1. amorphous In-Ga-Zn oxide (In:Ga:Zn = 1:3:6), Zn atom (bonded to 4 O; 2.74 Å from the defect) at interstitial H (charge -1; as H on metal; nearest metals Zn at 1.6 Å, Zn at 1.9 Å, Zn at 2.7 Å, Ga at 2.9 Å and Zn at 3.3 Å): DFT (r2SCAN) (remark: not checked against measurements; a learned potential made the glass; usually not the lowest form at this charge; includes a lasting rearrangement of the glass; without the cell's charged background, about 0.2 eV higher per unit of positive charge; with the core hole its sign may differ) Zn 1s XPS binding energy shift (initial-state approximation) referenced to the mean of all Zn sites in the defect-free film -0.29 eV, initial-state ΔBE(Zn 1s) vs. the same atom without the defect -0.17 eV
2. amorphous Ga-Zn oxide (Ga:Zn = 1:5), Zn atom (bonded to 4 O; 3.79 Å from the defect) at an O vacancy (charge +2; the missing O was bonded to 4 Zn; nearest metals Zn at 2.1 Å, Zn at 2.4 Å, Zn at 2.6 Å, Zn at 3.0 Å and Ga at 3.2 Å): DFT (r2SCAN) (remark: not checked against measurements; a learned potential made the glass; includes a lasting rearrangement of the glass; without the cell's charged background, about 0.2 eV higher per unit of positive charge; with the core hole its sign may differ) Zn 1s XPS binding energy shift (initial-state approximation) referenced to the mean of all Zn sites in the defect-free film -0.14 eV, initial-state ΔBE(Zn 1s) vs. the same atom without the defect -0.01 eV
3. a-InGaZnO (In:Ga:Zn = 1:1:4), Zn atom (bonded to 4 O; 3.44 Å from the defect) at an O vacancy (charge +2; the missing O was bonded to 4 Zn; nearest metals Zn at 1.9 Å, Zn at 2.0 Å, Zn at 2.2 Å, Zn at 2.5 Å and Zn at 3.4 Å): DFT (r2SCAN) (remark: not checked against measurements; a learned potential made the glass; includes a lasting rearrangement of the glass; without the cell's charged background, about 0.2 eV higher per unit of positive charge; with the core hole its sign may differ) Zn 1s XPS binding energy shift (initial-state approximation) referenced to the mean of all Zn sites in the defect-free film 0.06 eV, initial-state ΔBE(Zn 1s) vs. the same atom without the defect 0.61 eV
4. amorphous Ga-Zn oxide (Ga:Zn = 1:2), Zn atom (bonded to 4 O; 3.59 Å from the defect) at an O vacancy holding one H (charge -1; as H on metal; the missing O was bonded to 1 Ga and 2 Zn; nearest metals Zn at 1.5 Å, Ga at 1.6 Å, Zn at 1.9 Å, Ga at 3.2 Å and Zn at 3.2 Å): DFT (r2SCAN) (remark: not checked against measurements; a learned potential made the glass; metals trap two of the electrons, and in HSE06 such forms are almost never as stable as charge +1; without the cell's charged background, about 0.2 eV higher per unit of positive charge; with the core hole its sign may differ) Zn 1s XPS binding energy shift (initial-state approximation) referenced to the mean of all Zn sites in the defect-free film -0.29 eV, initial-state ΔBE(Zn 1s) vs. the same atom without the defect 0.01 eV
5. a-InGaZnO (In:Ga:Zn = 3:1:2), Zn atom (bonded to 5 O; 3.74 Å from the defect) at an O vacancy (charge 0; the missing O was bonded to 4 In; nearest metals In at 2.0 Å, In at 2.1 Å, In at 2.2 Å, In at 2.6 Å and Ga at 3.5 Å): DFT (r2SCAN) (remark: not checked against measurements; a learned potential made the glass; includes a lasting rearrangement of the glass; with the core hole its sign may differ) Zn 1s XPS binding energy shift (initial-state approximation) referenced to the mean of all Zn sites in the defect-free film -0.01 eV, initial-state ΔBE(Zn 1s) vs. the same atom without the defect 0.15 eV
6. amorphous indium-zinc oxide (1:2 In:Zn), Zn atom (neighbours O at 1.89, 2.01, 2.02 and 2.03 Å; nearest metal Zn at 2.72 Å; 2.65 Å from the defect) at an O vacancy (charge +2; the missing O was bonded to 1 In and 3 Zn; nearest metals Zn at 1.9 Å, Zn at 2.3 Å, In at 2.3 Å, Zn at 2.6 Å and Zn at 2.9 Å): DFT (r2SCAN) (remark: not checked against measurements; a learned potential made the glass; without the cell's charged background, about 0.2 eV higher per unit of positive charge; with the core hole its sign may differ) Zn 1s XPS binding energy shift (initial-state approximation) referenced to the mean of all Zn sites in the defect-free film 0.12 eV, initial-state ΔBE(Zn 1s) vs. the same atom without the defect -0.64 eV
7. a-InGaZnO (In:Ga:Zn = 1:1:2), Zn atom (bonded to 4 O; 3.35 Å from the defect) at interstitial H (charge -1; as a hydroxyl; nearest metals Zn at 2.5 Å, Ga at 2.5 Å, Zn at 2.6 Å, Ga at 2.7 Å and Zn at 2.8 Å): DFT (r2SCAN) (remark: not checked against measurements; a learned potential made the glass; metals trap two of the electrons, and in HSE06 such forms are almost never as stable as charge +1; includes a lasting rearrangement of the glass; without the cell's charged background, about 0.2 eV higher per unit of positive charge; with the core hole its sign may differ) Zn 1s XPS binding energy shift (initial-state approximation) referenced to the mean of all Zn sites in the defect-free film -0.02 eV, initial-state ΔBE(Zn 1s) vs. the same atom without the defect -0.02 eV
8. a-InGaZnO (In:Ga:Zn = 10:1:1), Zn atom (bonded to 5 O; to 4 O without the defect; 2.48 Å from the defect) at interstitial H (charge +1; as a hydroxyl; nearest metals Zn at 2.5 Å, In at 2.8 Å, In at 2.9 Å, In at 2.9 Å and In at 3.0 Å): DFT (r2SCAN) (remark: not checked against measurements; a learned potential made the glass; without the cell's charged background, about 0.2 eV higher per unit of positive charge; with the core hole its sign may differ) Zn 1s XPS binding energy shift (initial-state approximation) referenced to the mean of all Zn sites in the defect-free film -0.06 eV, initial-state ΔBE(Zn 1s) vs. the same atom without the defect -0.09 eV
9. a-InGaZnO (In:Ga:Zn = 5:1:6), Zn atom (bonded to 4 O; 3.30 Å from the defect) at an O vacancy (charge 0; the missing O was bonded to 2 In and 1 Ga; nearest metals In at 1.6 Å, Ga at 1.7 Å, In at 2.4 Å, Zn at 3.3 Å and In at 3.6 Å): DFT (r2SCAN) (remark: not checked against measurements; a learned potential made the glass; it may ionize in a larger cell; with the core hole its sign may differ) Zn 1s XPS binding energy shift (initial-state approximation) referenced to the mean of all Zn sites in the defect-free film -0.02 eV, initial-state ΔBE(Zn 1s) vs. the same atom without the defect -0.08 eV
10. amorphous gallium-zinc oxide (1:1 Ga:Zn), Zn atom (bonded to 4 O and 1 H; to 4 O without the defect; 1.79 Å from the defect) at interstitial H (charge -1; as H on metal; nearest metals Zn at 1.6 Å, Zn at 1.8 Å, Ga at 3.1 Å, Ga at 3.1 Å and Zn at 3.3 Å): DFT (r2SCAN) (remark: not checked against measurements; a learned potential made the glass; usually not the lowest form at this charge; without the cell's charged background, about 0.2 eV higher per unit of positive charge; with the core hole its sign may differ) Zn 1s XPS binding energy shift (initial-state approximation) referenced to the mean of all Zn sites in the defect-free film -0.14 eV, initial-state ΔBE(Zn 1s) vs. the same atom without the defect 0.09 eV
11. amorphous gallium-zinc oxide (2:1 Ga:Zn), Zn atom (bonded to 4 O; 3.36 Å from the defect) at interstitial H (charge -1; as H on metal; nearest metals Ga at 1.6 Å, Zn at 1.8 Å, Ga at 3.0 Å, Ga at 3.1 Å and Ga at 3.2 Å): DFT (r2SCAN) (remark: not checked against measurements; a learned potential made the glass; usually not the lowest form at this charge; includes a lasting rearrangement of the glass; without the cell's charged background, about 0.2 eV higher per unit of positive charge; with the core hole its sign may differ) Zn 1s XPS binding energy shift (initial-state approximation) referenced to the mean of all Zn sites in the defect-free film -0.34 eV, initial-state ΔBE(Zn 1s) vs. the same atom without the defect -0.14 eV
12. a-InGaZnO (In:Ga:Zn = 2:1:3), Zn atom (bonded to 4 O; 3.72 Å from the defect) (the lower in shift of 2 such) at an O vacancy (charge +2; the missing O was bonded to 2 In and 2 Zn; nearest metals In at 2.3 Å, In at 2.6 Å, Zn at 2.7 Å, Zn at 3.0 Å and Zn at 3.1 Å): DFT (r2SCAN) (remark: not checked against measurements; a learned potential made the glass; without the cell's charged background, about 0.2 eV higher per unit of positive charge; with the core hole its sign may differ) Zn 1s XPS binding energy shift (initial-state approximation) referenced to the mean of all Zn sites in the defect-free film 0.08 eV, initial-state ΔBE(Zn 1s) vs. the same atom without the defect 0.09 eV
13. a-InGaZnO4, Zn atom (bonded to 4 O; 3.68 Å from the defect) at interstitial H (charge -1; as a hydroxyl; nearest metals Ga at 2.6 Å, Ga at 2.7 Å, In at 2.9 Å, Ga at 3.0 Å and Ga at 3.4 Å): DFT (r2SCAN) (remark: not checked against measurements; a learned potential made the glass; metals trap two of the electrons, and in HSE06 such forms are almost never as stable as charge +1; includes a lasting rearrangement of the glass; without the cell's charged background, about 0.2 eV higher per unit of positive charge; with the core hole its sign may differ) Zn 1s XPS binding energy shift (initial-state approximation) referenced to the mean of all Zn sites in the defect-free film -0.47 eV, initial-state ΔBE(Zn 1s) vs. the same atom without the defect -0.36 eV
14. amorphous In-Zn oxide (In:Zn = 1:3), Zn atom (bonded to 4 O; 3.94 Å from the defect) at interstitial H (charge -1; as H on metal; nearest metals Zn at 1.6 Å, Zn at 1.9 Å, In at 2.2 Å, Zn at 3.0 Å and Zn at 3.1 Å): DFT (r2SCAN) (remark: not checked against measurements; a learned potential made the glass; usually not the lowest form at this charge; without the cell's charged background, about 0.2 eV higher per unit of positive charge; with the core hole its sign may differ) Zn 1s XPS binding energy shift (initial-state approximation) referenced to the mean of all Zn sites in the defect-free film 0.00 eV, initial-state ΔBE(Zn 1s) vs. the same atom without the defect 0.03 eV
15. a-InGaZnO (In:Ga:Zn = 3:2:1), Zn atom (bonded to 4 O and 1 H; to 5 O without the defect; 1.88 Å from the defect) at an O vacancy with one H 3.5 Å away (charge -1; as H on metal; the missing O was bonded to 1 Ga and 3 Zn; the metals nearest to the vacant site are Zn at 1.5 Å, Ga at 1.7 Å, Zn at 2.0 Å, In at 3.3 Å and Ga at 3.5 Å): DFT (r2SCAN) (remark: not checked against measurements; a learned potential made the glass; metals trap two of the electrons, and in HSE06 such forms are almost never as stable as charge +1; without the cell's charged background, about 0.2 eV higher per unit of positive charge; with the core hole its sign may differ) Zn 1s XPS binding energy shift (initial-state approximation) referenced to the mean of all Zn sites in the defect-free film 0.18 eV, initial-state ΔBE(Zn 1s) vs. the same atom without the defect 0.67 eV
16. amorphous In-Ga-Zn oxide (In:Ga:Zn = 2:1:2), Zn atom (bonded to 4 O; 3.27 Å from the defect) at interstitial H (charge -1; as a hydroxyl; nearest metals Zn at 2.6 Å, In at 2.6 Å, In at 2.9 Å, In at 2.9 Å and In at 3.0 Å): DFT (r2SCAN) (remark: not checked against measurements; a learned potential made the glass; it may ionize in a larger cell; metals trap two of the electrons, and in HSE06 such forms are almost never as stable as charge +1; without the cell's charged background, about 0.2 eV higher per unit of positive charge; with the core hole its sign may differ) Zn 1s XPS binding energy shift (initial-state approximation) referenced to the mean of all Zn sites in the defect-free film -0.61 eV, initial-state ΔBE(Zn 1s) vs. the same atom without the defect -0.15 eV